Computed values

Sr₂Ga₂Ge (No. 12)
functional: PET-MAD-S 1.6 (machine-learned potential)
shear modulus (Hill average): 30.20 GPa
Young's modulus (Hill average): 72.61 GPa
Poisson's ratio (Hill average): 0.202
longitudinal speed of sound in a polycrystal: 4.124 km/s
transverse speed of sound in a polycrystal: 2.520 km/s
elastic Debye temperature: 276.0 K

Cs₄CuNi₃As₄ (No. 1)
functional: PET-OMat-S (machine-learned potential)
shear modulus (Hill average): 11.26 GPa
Young's modulus (Hill average): 28.74 GPa
highest zone-centre vibration of the computed cell: 323.2 cm⁻¹
energy of mixing from CsCuAs and CsNiAs in the C2/m structure: 6.201 meV/atom
Poisson's ratio (Hill average): 0.276
longitudinal speed of sound in a polycrystal: 2.767 km/s

Ca₂AuGa (No. 123)
functional: PET-OMat-S (machine-learned potential)
shear modulus (Hill average): 25.30 GPa
Young's modulus (Hill average): 63.93 GPa
elastic constant C11: 72.87 GPa
elastic constant C12: 28.74 GPa
elastic constant C13: 34.35 GPa
elastic constant C33: 65.16 GPa

Ti3Fe5RuSiGe2 (Cm)
functional: HSE06
shear modulus (Hill average): 168.6 GPa
Young's modulus (Hill average): 412.5 GPa
energy of mixing from Ti3Fe5RuSi3 and Ti3Fe5RuGe3 in the Imm2 structure: 1.689 meV/atom
Poisson's ratio (Hill average): 0.223
longitudinal speed of sound in a polycrystal: 7.626 km/s
transverse speed of sound in a polycrystal: 4.551 km/s

CaNi₄Sb₂ (No. 140)
functional: SevenNet-l3i5 (machine-learned potential)
shear modulus (Hill average): 29.88 GPa
Young's modulus (Hill average): 81.97 GPa
elastic constant C11: 138.7 GPa
elastic constant C12: 79.96 GPa
elastic constant C13: 81.16 GPa
elastic constant C33: 215.3 GPa

Ti₃Co₂Cu (No. 164)
functional: SevenNet-l3i5 (machine-learned potential)
shear modulus (Hill average): 24.93 GPa
Young's modulus (Hill average): 70.58 GPa
elastic constant C11: 168.9 GPa
elastic constant C12: 127.6 GPa
elastic constant C13: 115.1 GPa
elastic constant C33: 207.1 GPa

Zr₆Ru₂PtSi₆ (No. 71)
functional: PET-OMAD-S (machine-learned potential)
shear modulus (Hill average): 89.24 GPa
Young's modulus (Hill average): 224.9 GPa
highest zone-centre vibration of the computed cell: 436.3 cm⁻¹
energy of mixing from Zr2RuSi2 and Zr2PtSi2 in the Immm structure: -2.661 meV/atom
Poisson's ratio (Hill average): 0.260
longitudinal speed of sound in a polycrystal: 6.069 km/s

Cu₂Ga₂Se₃Te (No. 5)
functional: PET-OMAD-S+D3(BJ) (machine-learned potential)
shear modulus (Hill average): 26.26 GPa
Young's modulus (Hill average): 69.99 GPa
Poisson's ratio (Hill average): 0.333